Simulation summary

formula	space group	case	functional	remark	result
neighbouring pair of S vacancies in one S sublayer of free-standing monolayer 1T-SnS<sub>2</sub>	-	-	rev-vdW-DF2	the same atoms are lower as another defect; not checked against measurements	binding energy E<sub>b</sub> for neutral pair from neutral constituents (positive = bound) 0.51 eV
bare W(110)	-	N atom (in C8H22MoN4; bonded to 2 C and Mo) of reacted Mo(NMe2)4 (split into C8H22MoN4 (on W) and 2 × H (on W)), coverage 0.88 per nm²	PBEsol ΔSCF on r2SCAN+rVV10 geometries	its lab check passed, but had no case like this; other products may be lower; a charge-transfer final state, so the main line may lie higher	Fermi-referenced N 1s XPS binding energy calibrated to a single measured peak 397.47 eV
gas-phase reaction Ru(vtms)(CO)4 → Ru(vtms)(CO)3 + CO	-	vtms: vinyltrimethylsilane	a collision-limit estimate on CCSD(T)//PBE0-D3(BJ)	not checked against measurements	log10 of an upper bound on the high-pressure rate constant in s⁻¹ at 200 °C 4.6; log10 of an upper bound on the high-pressure rate constant in s⁻¹ at 300 °C 6.8; log10 of an upper bound on the high-pressure rate constant in s⁻¹ at 400 °C 8.4
wurtzite AlN with Ge on 6.25% of the cation sites and compensating vacancies on 2.08% of the cation sites	-	stress-free, one quasi-random Al44Ge3N48 cell	r2SCAN+rVV10	-	c-axis longitudinal speed of sound under open-circuit conditions 10.70 km s⁻¹
a-In–Ga–Zn–O with cation ratio In:Ga:Zn = 5:1:6	-	Zn atom (bonded to 4 O; 3.93 Å from the defect) at interstitial H (charge +1; as a hydroxyl; nearest metals Zn at 2.3 Å, In at 2.4 Å, In at 2.5 Å, Zn at 2.6 Å and In at 3.0 Å)	LAK on r2SCAN geometries	such values missed their lab check; a learned potential made the glass	⁶⁷Zn C_Q 25.5 MHz
fcc Ir(100) with 4.2 O atoms per nm², deposited at random and annealed	-	mean of 2 samples, 118 Å² surface cell	PBEsol + spin-orbit coupling + Boltzmann transport	the same calculation in r2SCAN missed its lab check	fraction of drift momentum lost in surface scattering, 1 - p (0 if specular) 0.699; surface-scattering contribution to the resistivity–thickness product per surface, thick-film limit 5.37 μΩ cm nm
isolated neutral F–Ti atom pair	-	pair potential normalized to the Coulomb repulsion of the bare nuclei, lowest electronic state obtained	scalar-relativistic r2SCAN	not checked against measurements	Coulomb screening function at an internuclear distance of 0.125 Å 0.433; Coulomb screening function at an internuclear distance of 0.15 Å 0.380; Coulomb screening function at an internuclear distance of 0.2 Å 0.292; Coulomb screening function at an internuclear distance of 0.25 Å 0.227; Coulomb screening function at an internuclear distance of 0.3 Å 0.181; Coulomb screening function at an internuclear distance of 0.35 Å 0.148
the gas-phase dissociative electron attachment e⁻ + NiBr2 → NiBr + Br⁻	-	-	PBE0-D3(BJ)//ωB97X-D3(BJ)	not checked against measurements	thermochemical threshold E<sub>th</sub>(0 K) 0.02 eV
uncovered W(110) vs. NH<sub>2</sub>/NH-terminated amorphous Si<sub>3</sub>N<sub>4</sub> (4.3 and 4.3 per nm² respectively)	-	initial uptake of tetrakis(dimethylamido)hafnium after the inhibitor trimethoxy(phenyl)silane (100 Pa; a layer with a one-molecule gap in each cell wherever it stays), partial pressure of the precursor: 10 Pa	transition-state theory on optB88-vdW//r2SCAN+rVV10 (no better than guessing on published processes)	r2SCAN+rVV10 missed its lab check on sticking probabilities; first steps on ideal surfaces, not a film's selectivity; one patch of a glass that a learned potential made; the slab has a lower form; this approach missed its lab check on selectivity; uptake on W(110) may be too high	log10 of the uptake selectivity for W(110) over Si<sub>3</sub>N<sub>4</sub> (ratio of rates) at 150 °C 0.3; log10 of the uptake selectivity for W(110) over Si<sub>3</sub>N<sub>4</sub> (ratio of rates) at 250 °C 1.9; log10 of the uptake selectivity for W(110) over Si<sub>3</sub>N<sub>4</sub> (ratio of rates) at 350 °C 3.3
oxygen at the (11-23)[1-100] symmetric tilt grain boundary in hcp ruthenium	-	Ru substitutional site, 0.4 Å off the boundary plane, 1 solute/0.83 nm²	r2SCAN	this method missed its lab check	E<sub>seg</sub> relative to an interstitial site in bulk Ru (negative if bound) -1.53 eV
Ni(EtCp) adsorbed on Ni/Si-terminated NiSi(111)	-	-	rev-vdW-DF2	-	sum of net atomic Bader charges over the adsorbate -0.26 e; work function change upon adsorption at one adsorbate per 1.16 nm² -0.68 eV; highest harmonic wavenumber of the adsorbate 3142 cm-1
the reaction MoOCl4* + H* → MoOCl3* + HCl* on Si-terminated Mo5Si3(110)	-	-	harmonic transition-state theory on RPBE//rev-vdW-DF2	a bond is so stretched that an adsorbate may be little more than its pieces	log10 of the site-normalized backward rate constant in s⁻¹ at unit coverages, 300 °C -2.0
aqueous-phase transformation of octahedral [Mg(OH)(H<sub>2</sub>O)<sub>5</sub>]⁺ (S = 0) into trigonal bipyramidal [Mg(OH)(H<sub>2</sub>O)<sub>4</sub>]⁺ (S = 0)	-	balanced with H2O(l)	PBE0-D3(BJ)/SMD//B3LYP-D4 with no outer waters	not checked against measurements	standard Gibbs free energy change at 25 °C 7.1 kJ/mol
the gas-phase dissociation RhH2F → RhH2 + F	-	-	B2GP-PLYP-D3(BJ)//ωB97X-D3(BJ)	not checked against measurements; a species has a lower, rearranged form	bond dissociation energy D_0 3.61 eV
AlN(0001) slab in which three of every four top aluminum atoms carry NH<sub>2</sub> and the fourth carries NH<sub>3</sub>	-	HfCl4 adsorbed, 1.00 nm² of surface per supercell	ωB97M-V//r2SCAN+rVV10	not checked against measurements; the polar slab has an unscreened field	E<sub>ads</sub> of the molecule (negative = bound) -1.92 eV
single interstitial Cu atom in a-SiOCN:H with 11% H	-	in charge state -1, E<sub>F</sub> = (E<sub>VBM</sub> + E<sub>CBM</sub>)/2, averaged over the most favourable site per cell	PBEsol on r2SCAN geometries	not checked against measurements; the glass is a bond-switching model	E<sub>sol</sub> (ref. bulk Cu) 2.37 eV; solution energy relative to a free copper atom -1.71 eV
pristine p(2×2)-reconstructed Si(100) with buckled dimers	-	surface Si atom (bonded to 3 Si, and to Br of the adsorbate; 0.3 Å below the adsorbate-free surface's top heavy atom) beside reacted HBr (split into Br (on Si) and H (on Si)), coverage = 0.85/nm2	r2SCAN on r2SCAN+rVV10 geometries	other products may be lower	ground-state q<sub>Bader</sub>(Si) 0.57 e; Bader charge on core-ionised Si, counting the hole's positive charge -0.73 e
baddeleyite-type HfO<sub>2</sub>	-	titanium interstitial	DD-RSH-CAM	-	Ti–O nearest-neighbour bond length for charge +4 1.80 angstrom; Ti–O nearest-neighbour bond length for charge +3 1.89 angstrom; Ti–O nearest-neighbour bond length for charge +2 1.92 angstrom; Ti–O nearest-neighbour bond length for charge +1 2.02 angstrom; Ti–O nearest-neighbour bond length for charge 0 2.02 angstrom; Ti–O nearest-neighbour bond length for charge -1 2.05 angstrom
gas-phase reaction Si(CH3)2(N(CH3)2)2 + cyclo[CH2SiH2CH2SiH2] → Si(CH3)2(N(CH3)2)(CH2SiH2CH2SiH2N(CH3)2)	-	second reactant: a molecular model of a carbosilane ring of two Si; surface modeled: a low-k organosilicate	ωB97M-V//ωB97X-D3(BJ)	not checked against measurements	activation enthalpy at 298 K relative to the separated reactants on the singlet surface 142.3 kJ/mol
amorphous Si<sub>2</sub>N<sub>2</sub>O with surface coverages of 1.7 nm⁻² for NH<sub>2</sub>, 3.4 nm⁻² for OH and 3.4 nm⁻² for NH	-	reaction O-H* + MoOCl4 → O-MoOCl3* + HCl, 1.18 nm² of surface per supercell	HSE06-D3(BJ)//r2SCAN+rVV10	not checked against measurements; its edge-sharing tetrahedra may be unusually reactive; one patch of a glass that a learned potential made; the slab has a lower form	ΔE<sub>rxn</sub> (separated reactants → separated products) -0.67 eV
ZrO2	P42/nmc	Re on Zr's site, with the pure elements as reservoirs	r2SCAN with HSE06 band edges	not checked against measurements	defect formation enthalpy with the Fermi energy at midgap 7.31 eV; equilibrium charge state for a mid-gap Fermi level 1 e
aqueous-phase ligand substitution step [Zn(H<sub>2</sub>O)<sub>6</sub>]²⁺ + C<sub>3</sub>H<sub>4</sub>N<sub>2</sub> ⇄ [Zn(C<sub>3</sub>H<sub>4</sub>N<sub>2</sub>)(H<sub>2</sub>O)<sub>5</sub>]²⁺ + H<sub>2</sub>O	-	ligand, in any protonation state: pyrazole	PBE0-D3(BJ)/SMD//B3LYP-D4 with 12 explicit outer waters	the same calculation in ωB97M-V/SMD missed its lab check; the method's mean absolute error on like measurements is 2.2 log units	base-10 logarithm of the binding constant K at 25 °C 3.0
gas-phase reaction AlCl2(OH) → AlCl2 + OH	-	-	PBE0-D3(BJ)	-	r(Al-O), leaving ligand, reactant geometry 1.676 angstrom; Σ(Wiberg-Mayer bond orders) to the leaving ligand 0.81; compliance-based force constant of the bond that breaks 431 N/m; sum of Bader atomic charges over the leaving ligand in the reactant -0.83 e; bond snapping energy (electronic, unrelaxed fragments) 517 kJ/mol
MgO	Fm-3m	Au on Mg's site, charge -1, no free-carrier scattering, 1e20 defects/cm³	HSE06 (partly with r2SCAN force constants) + T-matrix and Boltzmann transport	the same calculation in r2SCAN missed its lab check on dopants that give free carriers; the defect's scattering is probably a little low	average phonon-defect scattering rate at 2 THz due to force-constant changes only 0.98 ns⁻¹; average phonon-defect scattering rate at 3 THz due to force-constant changes only 4.9 ns⁻¹; average phonon-defect scattering rate at 4 THz due to force-constant changes only 41 ns⁻¹; average phonon-defect scattering rate at 6 THz due to force-constant changes only 74 ns⁻¹; average phonon-defect scattering rate at 8 THz due to force-constant changes only 130 ns⁻¹; average phonon-defect scattering rate at 12 THz due to force-constant changes only 190 ns⁻¹
isolated neutral Ne–Sb atom pair	-	pair energy minus the sum of the isolated-atom energies, lowest state found	scalar-relativistic Hartree-Fock	not checked against measurements	interaction energy ΔE<sub>int</sub> at 0.5 Å 1005.9 eV; interaction energy ΔE<sub>int</sub> at 0.6 Å 573.5 eV; interaction energy ΔE<sub>int</sub> at 0.7 Å 350.7 eV; interaction energy ΔE<sub>int</sub> at 0.8 Å 226.3 eV; interaction energy ΔE<sub>int</sub> at 0.9 Å 146.7 eV; interaction energy ΔE<sub>int</sub> at 1 Å 92.15 eV
gaseous RuBr	-	name: ruthenium monobromide	B2GP-PLYP-D3(BJ)//ωB97X-D3(BJ)	not checked against measurements; includes a large, rough spin-orbit shift	vertical ionization potential 8.20 eV; adiabatic ionization potential 8.09 eV; adiabatic EA 1.41 eV
N on O's site in amorphous InGaZnO4 of low density (4.75 g/cm³)	-	mean over sites	HSE06	a learned potential made the glass; not checked against measurements, and a related check on crystals missed	(+1/-1) level relative to the valence band maximum 1.64 eV
CH<sub>2</sub>CO(ads) → CH<sub>2</sub>(ads) + CO(ads) on Rh(211)	-	-	rev-vdW-DF2	not checked against measurements	reaction energy relative to isolated adsorbed species, without coadsorbate interactions -0.66 eV
decomposition of surface-bound CH<sub>3</sub>CH<sub>2</sub>CHC to CH<sub>3</sub>CHCHC* and H* on Ru/Si-terminated CsCl-type RuSi (110)	-	-	optB88-vdW//rev-vdW-DF2	the same calculation in rev-vdW-DF2 missed its lab check	intrinsic activation energy of the surface step, from the adsorbed reactant 1.40 eV
O-site Cl dopant in amorphous InGaZnO (In/Ga/Zn = 1/2/1)	-	-	HISS	a learned potential made the glass; not checked against measurements; the sites that gave a value needn't be typical	site-to-site spread (1σ) in the reaction energy of filling V_O from ½Cl<sub>2</sub> (empty q = 0, filled q = +1, E<sub>F</sub> at the CBM) 0.63 eV; site-to-site spread (1σ) in the reaction energy of filling V_O from ½Cl<sub>2</sub> (empty q = +2, filled q = +1, E<sub>F</sub> at the CBM) 0.50 eV
alpha-quartz SiO<sub>2</sub>	P3<sub>2</sub>21	aluminum interstitial, ground-state configuration along the migration path	PBEsol	a rival form or path lies close; not checked against measurements	V<sub>rel</sub> (q = +3, E<sub>F</sub> = VBM) -8.2 Å3; ΔV<sub>rel</sub> (q = +3, E<sub>F</sub> = E<sub>C</sub>) 29.3 Å3
a free-standing (001) film of 6 cation layers cut from polar orthorhombic (Pca21) Hf0.5Zr0.5O2	-	polar axis c, Hf and Zr in alternate planes, 1×2 cell, with 1 × (O²⁻ added on the positive face and O²⁻ taken off on the negative face) per 53 Å² cell	one-shot HSE06 on r2SCAN+rVV10 orbitals and geometries	not checked against measurements; it may have no barrier to the lower form; only metastable	γ<sub>surf</sub> (mean of both faces) 1.79 J m⁻²; relative energy with the bulk monoclinic (P21/c) phase set to zero 558.2 meV per cation